Calculations on the gas-phase reaction Al(CH3CH(CH2)CH3)I2 → Al(CH3CH(CH2)CH3)I + I with PBE0-D3(BJ) (remark: not checked against measurements) yield a reaction enthalpy at 298 K of 332.9 kJ mol⁻¹ and an entropy change on reaction at a temperature of 298 K and a pressure of 1 bar of 133 J/(mol K).

With ωB97M(2)//PBE0-D3(BJ), we obtain for the gas-phase reaction Ir(MeCp)(C2H4)2 + NH3 → Ir(NH2)(C2H4)2 + MeCpH (remark: not checked against measurements) a reaction enthalpy at 298 K of 249.2 kJ mol⁻¹.